Calculated properties

## MoReS4 (Pmma), uniaxial [010] strain of +3%, laterally clamped
PBE+D3(BJ) results
electronic density of states near the Fermi level (within about 0.4 eV): 0.461 states/eV per atom
elastic strain energy: 6.295 meV atom⁻¹
applied uniaxial stress (σ > 0 for tension): 3.522 GPa

## NaAgGa8 (C2/m)
LDA results
remark: doubtful
electronic density of states near the Fermi level (within about 0.2 eV): 0.265 states/eV per atom

## Zn2Si2S3Te3 (C2/m)
rev-vdW-DF2 results
density ρ: 5.045 g cm⁻³
average nearest-neighbor distance: 2.446 Å
lattice parameter along the a axis: 18.80 Å
unit-cell parameter b: 3.720 Å
c lattice constant: 6.635 Å
conventional unit cell angle β: 109.2 °

## GeSb2S4 (R-3m)
r2SCAN+rVV10 results
average volume per atom: 22.7 Å^3/atom

## Ge4SSe3 (Pm), -1.6% biaxial strain in the (001) plane
rev-vdW-DF2 results
remark: doubtful: the k-points may have missed a band edge, or a crossing of bands
average electron effective mass: 0.21 mₑ

## K2BaMgP2O8 (P-3m1), -1.5% biaxial strain in the (0001) plane
PET-OMat-S+D3(BJ) (machine-learned potential) results
average volume per atom: 13.0 Å^3/atom

## BaPbPBr (Pmm2), at the lattice parameters of BaPbPI
HSE06 results
theoretical E_gap: 0.66 eV

## TaVO5 (Pm), at a pressure of 20 GPa
PBE results
directionally averaged hole effective mass (harmonic mean): 1.824 mₑ

## Y3AlO6 (R3)
LDA results
remark: doubtful: it includes the strain energy of another functional's geometry
heat of formation: -3.76 eV atom⁻¹

## TaZr2NbO8 (P-4m2)
PBEsol results
density ρ: 7.573 g cm⁻³
average nearest-neighbor distance: 2.061 Å
lattice parameter along the a axis: 3.561 Å
c lattice constant: 10.10 Å
⟨dNN⟩ (Ta site, 4-fold coordination): 2.040 Å

## In2Al2N3Sb (P3m1)
optB88-vdW results
electronic density of states near the Fermi level (within about 0.2 eV): 0.139 states/eV per atom

## TaOS (Pmn21)
r2SCAN results
electronic density of states near the Fermi level (within about 0.2 eV): 0.477 states/eV per atom

## YScPb (I4/mmm), at the lattice parameters of YScGe
PBE results
electronic density of states near the Fermi level (within about 0.2 eV): 1.256 states/eV per atom

## Cs3AuSe (P63/mmc), at the lattice parameters of Cs3AuS
r2SCAN results
average electron effective mass: 0.59 mₑ

## PbBeS2 (P3m1)
r2SCAN+rVV10 results
density ρ: 5.205 g cm⁻³
average nearest-neighbor distance: 2.307 Å
lattice parameter along the a axis: 3.625 Å
c lattice constant: 7.857 Å
⟨dNN⟩ (Be site, 4-fold coordination): 2.180 Å

## NbSi3C4 (P3m1)
GFN1-xTB (tight binding) results
average volume per atom: 11.9 Å^3/atom